{"formula": "ordered Al0.5In0.5S", "sg": "R-3m", "xc": "hybrid DFT (HSE06)", "near-Fermi-level density of states (DOS, window half-width ≈ 0.2 eV) [states/eV per atom]": 0.029}
{"formula": "ZnMnSi", "sg": "P4/nmm", "xc": "SevenNet-0 (machine-learned potential)", "remark": "not the ground state", "enthalpy of formation [eV atom⁻¹]": -0.10}
{"formula": "Zr3NiGa2Al3 intermetallic", "sg": "P-62m", "xc": "SevenNet-l3i5 (machine-learned potential)", "remark": "without LO-TO splitting", "highest phonon wavenumber at q = 0 (without LO–TO splitting) [cm-1]": 306}
{"formula": "HfGeN2O", "sg": "Cc", "case": "-1.5% biaxial strain in the (001) plane, other dimensions held", "xc": "PET-MAD-S 1.6+D3(BJ) (machine-learned potential)", "strain energy per atom [meV/atom]": 3.558, "average in-plane stress (tensile positive) [GPa]": -2.034}
{"formula": "tungsten vanadium carbide WV2C", "sg": "Cmcm", "xc": "DFT (PBEsol)", "near-Fermi-level density of states (DOS, window half-width ≈ 0.2 eV) [states/eV per atom]": 0.483}
{"formula": "BaAgIn6 intermetallic", "sg": "P4/mmm", "xc": "DFT (LDA)", "mean atomic volume [A^3/atom]": 26.1}
{"formula": "SrAuAs", "sg": "P-6m2", "xc": "LDA (VWN)", "calculated E_gap [eV]": 0.00}
{"formula": "EuLi2GeS4", "sg": "I-42m", "xc": "DFT (PBEsol)", "magnetic moment per atom [Bohr magnetons per atom]": 0.88}
{"formula": "titanium cobalt ruthenium germanide Ti2CoRuGe2", "sg": "Pmc2_1", "xc": "DFT (PBEsol)", "bulk modulus K [GPa]": 178}
{"formula": "RuIrCo intermetallic", "sg": "P3m1", "xc": "PBEsol+DMFT", "largest persistent d-electron local moment in the paramagnet [μB]": 0.640, "highest instantaneous on-site magnetic moment of the d electrons [μB]": 1.603, "quasiparticle mass enhancement 1/Z": 1.710}
{"formula": "iron cobalt germanide Fe2CoGe", "sg": "F-43m", "case": "under biaxial strain of -1% in the (110) plane", "xc": "DFT (r2SCAN)", "near-Fermi-level density of states (DOS, window half-width ≈ 0.2 eV) [states/eV per atom]": 0.653, "Fermi velocity averaged over the Fermi surface [10⁵ m/s]": 3.685, "spin polarization near the Fermi level [%]": -37.36, "largest single-site spin moment (m_max) [μB]": 2.810, "strain energy per atom [meV/atom]": 3.010, "average in-plane stress (tensile positive) [GPa]": -3.862}
{"formula": "Hf6PdGa2", "sg": "P-62m", "xc": "AM05", "mean atomic volume [A^3/atom]": 19.2}
{"formula": "LaZnGa intermetallic", "sg": "Imm2", "xc": "DFT (PBEsol)", "mean atomic volume [A^3/atom]": 21.6}
{"formula": "GaZnCo2Pt2Hf2", "sg": "P-4m2", "case": "uniaxial strain ∥ [110]: +0.75%", "xc": "TM", "near-Fermi-level density of states (DOS, window half-width ≈ 0.2 eV) [states/eV per atom]": 0.270, "spin polarization near the Fermi level [%]": 81.30, "largest single-site spin moment (m_max) [μB]": 1.372}
{"formula": "Ba2PtCu intermetallic", "sg": "R3m", "case": "under biaxial strain of -1.5% in the (0001) plane", "xc": "hybrid DFT (HSE06)", "mean atomic volume [A^3/atom]": 36.9}
{"formula": "Mn2Fe2Co3 intermetallic", "sg": "Cm", "xc": "MACE-MPA-0 (machine-learned potential)", "remark": "without LO-TO splitting", "highest phonon wavenumber at q = 0 (without LO–TO splitting) [cm-1]": 264}